Calculated properties

With r2SCAN, we obtain for HfFeSn (P63mc) a formation energy of -0.21 eV/atom.
With r2SCAN, we obtain for Au8Sc6LaBaGe8 (#143) a formation energy of -0.76 eV/atom.
With r2SCAN, we obtain for Y14LiNaSi16 (#25) a formation energy of -0.79 eV/atom.
Calculations on CdBiO2Cl (#99) with r²SCAN+rVV10 yield a formation energy of -1.40 eV/atom.
With r2SCAN, we obtain for Li3LuCl6 (C2) a formation energy of -2.27 eV/atom.
With HSE06, we obtain for W3Sr4O13 (#2) a formation energy of -2.68 eV/atom.
With r2SCAN, we obtain for PbTlTi2Hf4B10 (#156) a formation energy of -0.87 eV/atom.
Calculations on Ga5Os2Si (#58) with r2SCAN yield a formation energy of -0.19 eV/atom.
With r²SCAN+rVV10, we obtain for CoSe2 (P-3m1) a formation energy of -0.31 eV/atom. Experiment gives CoSe2 (phase not stated) a formation enthalpy of -105.5 kJ/mol (298 K).
With PBEsol, we obtain for karrooite (MgTi2O5) (Cmcm) a formation energy of -3.07 eV/atom. When it is measured, the formation enthalpy is -2509.3 kJ/mol (298 K, solution calorimetry).
With PBEsol, we obtain for Cu3Hf8YLuCa3SrTe6 (#139) a formation energy of -0.84 eV/atom.
Calculations on Sm18Si4As17 (#164) with r2SCAN yield a formation energy of -1.60 eV/atom.